First-principles data

At the DFT-r2SCAN level, FrRbAg2Te2 (C2/m) shows a V/N of 36.8 Å3/atom.
At the DFT-r2SCAN level, Ga4Zn2InMgBa2 (No. 21) shows a V/N of 23.7 Å3/atom.
At the AM05 level, HgAg2SiO4 (No. 121) shows an electronic density of states near the Fermi level (within about 0.2 eV) of 0.314 states/eV per atom.
According to DFT-PBEsol, ordered Cs0.5Na0.5MgAs (No. 99) (remark: doubtful) has a static dielectric constant ε_0 of 14.1.
According to DFT-PBEsol, cesium hydrosulfide (CsHS) (No. 11) has a V/N of 29.5 Å3/atom.
At the DFT-r2SCAN level, Zn2Ag (No. 164) shows a crystal density of 8.647 g/cc, an average nearest-neighbour interatomic distance of 2.718 Å, a lattice parameter along the a axis of 2.825 Å, a unit cell dimension c of 6.631 Å and an average nearest-neighbor distance at the 12-coordinate Ag site of 2.800 Å.
According to DFT-r2SCAN, MoBaSe4 (No. 88) has a crystal density of 4.680 g/cc, an average nearest-neighbour interatomic distance of 2.490 Å, a lattice parameter along the a axis of 6.742 Å, a unit cell dimension c of 17.15 Å and an avg. 1NN shell distance (Se site) of 2.316 Å.
At the DFT-r2SCAN level, NiIrBa2O6 (No. 225) (+3% equibiaxial strain in (001), other strain components zero) (remark: without LO-TO splitting) shows a highest phonon wavenumber at q = 0 (without LO–TO splitting) of 670 1/cm.
At the DFT-PBEsol level, Al5In2As4Sb3 (No. 160) shows a V/N of 26.9 Å3/atom.
According to r2SCAN+D3(BJ)-ATM, NaAsTi2O6 (No. 12) has a V/N of 13.2 Å3/atom.
At the DFT-r2SCAN level, Cs3VO4 (Imm2) shows an E_f of -2.33 eV atom⁻¹.
At the DFT-PBEsol level, NiP2O6 (C2/m) (remark: doubtful) shows a V/N of 12.3 Å3/atom.
According to DFT-r2SCAN, HgCd2Mg3Se6 (No. 156) has a lowest Γ-point phonon frequency excluding acoustic modes (imaginary reported as negative) of 20.48 1/cm, an average κ_L at 300 K of 2.888 W/(m·K), a basal-plane (⊥ c) lattice thermal conductivity at T = 300 K of 3.740 W/(m·K) and a κ_l,avg (300 K, no isotope scattering) of 3.006 W/(m·K).
At the SevenNet-l3i5 (machine-learned potential) level, AuRhNb6 (No. 200) shows an E_f of -0.17 eV atom⁻¹.
At the DFT-HSE06 level, YMnAl2 (Cmcm) shows an electronic density of states near the Fermi level (within about 0.2 eV) of 0.383 states/eV per atom, a spin polarization near the Fermi level of -50.64 % and a largest local spin magnetic moment μ_spin of 4.214 μ_B.
According to HISS, MgInZr8Cu2 (I4/mmm) has a computed bandgap of 0.00 eV.
According to DFT-r2SCAN, ordered Si1.5Ge0.5C3 (No. 8) (+0.75% (100) biaxial strain) has an energy relative to the unstrained structure of 1.743 meV per atom and a half-trace of the in-plane stress tensor (compression negative) of 3.621 GPa.
At the DFT (LDA) level, ordered BCl1.5I1.5 (No. 174) (at p = 0.5 GPa) shows a V/N of 29.3 Å3/atom.
According to r2SCAN+rVV10, Sc3HfZr2Ni6 (C2/m) (+2% biaxial strain in the (001) plane, other dimensions held) has an electronic density of states near the Fermi level (within about 0.4 eV) of 0.791 states/eV per atom, an energy relative to the unstrained structure of 10.84 meV per atom and a half-trace of the in-plane stress tensor (compression negative) of 5.253 GPa.
According to B1WC, Ba4SSe3 (Cmmm) (+1.2% biaxial strain in the (100) plane) has a computed min. direct gap of 2.911 eV.
According to DFT-r2SCAN, OsNb11 (No. 71) (at p = 12 GPa) (remark: without LO-TO splitting) has a highest phonon wavenumber at q = 0 (without LO–TO splitting) of 260 1/cm.
At the PET-MAD-S 1.6 (machine-learned potential) level, RuZr2HfN4 (No. 187) shows an E_f of -1.16 eV atom⁻¹.
At the DFT-r2SCAN level, HfBaP2 (No. 166) shows a crystal density of 6.405 g/cc, an average nearest-neighbour interatomic distance of 2.805 Å, a lattice parameter along the a axis of 3.959 Å, a unit cell dimension c of 21.64 Å and an average nearest-neighbor distance at the 3-coordinate P site of 2.681 Å.
According to DFT-PBEsol, Ag5Sn (P-62m) (-2% biaxial strain in the (0001) plane) has a lowest Γ-point phonon frequency excluding acoustic modes (imaginary reported as negative) of 61.59 1/cm.
According to DFT-PBEsol, PtBa2O4 (No. 55) (remark: without LO-TO splitting) has a highest phonon wavenumber at q = 0 (without LO–TO splitting) of 559 1/cm.
According to r2SCAN+rVV10, HfNi2Si2 (I4/mmm) has an electronic density of states near the Fermi level (within about 0.2 eV) of 0.488 states/eV per atom.
According to SCAN, Li2IrSb (F-43m) has a V/N of 14.6 Å3/atom.
At the GFN1-xTB (tight binding) level, Si3C (No. 12) shows an electronic density of states near the Fermi level (within about 0.2 eV) of 0.325 states/eV per atom.
At the DFT-r2SCAN level, Rb2LaBiTe3S (Pm) shows a crystal density of 5.092 g/cc, an average nearest-neighbour interatomic distance of 3.122 Å, a lattice parameter along the a axis of 8.046 Å, a b lattice parameter of 4.524 Å, a unit cell dimension c of 8.792 Å and a conventional unit-cell parameter β of 107.9 deg.
At the HISS+SOC level, KCdSbCl6 (P312) (-3% biaxial strain in the (0001) plane) shows a lowest Γ-point phonon frequency excluding acoustic modes (imaginary reported as negative) of 28.93 1/cm.
According to r2SCAN+rVV10, ZnPb2O2Br2 (No. 12) has a crystal density of 7.505 g/cc, an average nearest-neighbour interatomic distance of 2.289 Å, a lattice parameter along the a axis of 11.59 Å, a b lattice parameter of 3.871 Å, a unit cell dimension c of 7.792 Å and a conventional unit-cell parameter β of 121.8 deg.
At the DFT (LDA) level, ordered Cd0.5Hg0.5Te0.5Se0.5 (No. 8) shows a V/N of 30.6 Å3/atom.